Computed values

| Formula | Space group | System | Theory | Remark | E_b(solute–vacancy), with E_b > 0 for attraction [eV] |
|---|---|---|---|---|---|
| Ti₂CN | I4₁/amd | potassium diffusing by the vacancy mechanism, ordered alloy, substitutional on the Ti site, paired with a Ti vacancy | optB86b-vdW on r2SCAN geometries | not checked against measurements; the host rearranges differently round the pair and the lone vacancy | 0.79 |
| nickel silicide Ni₃Si | Pm-3m | iridium diffusing by the vacancy mechanism, substitutional on the Ni site, paired with V_Ni | optB86b-vdW on r2SCAN geometries | not checked against measurements | 0.16 |
| Ni2Al3 | P-3m1 | K migration by the vacancy mechanism, on Ni's site, paired with a vacancy of Ni | RPBE on r2SCAN geometries | not checked against measurements; the host rearranges differently round the pair and the lone vacancy; in the lowest pair an atom of Al has filled the Ni vacancy and left its own site empty | 2.63 |
| ZrC | Fm-3m | Zn migration by the vacancy mechanism, on C's site, paired with a vacancy of C | DFT (r2SCAN) | not checked against measurements | 0.10 |
| tantalum boride TaB₂ | P6/mmm | beryllium diffusing by the vacancy mechanism, substitutional on the Ta site, paired with V_Ta | optB86b-vdW on r2SCAN geometries | not checked against measurements | 0.48 |
| Ru-Ti compound RuTi | Pm-3m | sodium diffusing by the vacancy mechanism, substitutional on the Ru site, paired with V_Ru | PBEsol on r2SCAN geometries | not checked against measurements | 0.07 |
| tantalum nitride TaN | P-6m2 | cadmium diffusing by the vacancy mechanism, substitutional on the Ta site, paired with V_Ta | RPBE on r2SCAN geometries | not checked against measurements | 0.76 |